Crystal, Symmetry, Method, Calculated Eg [eV]
SrSnN, P4/nmm, HSE06, 0.0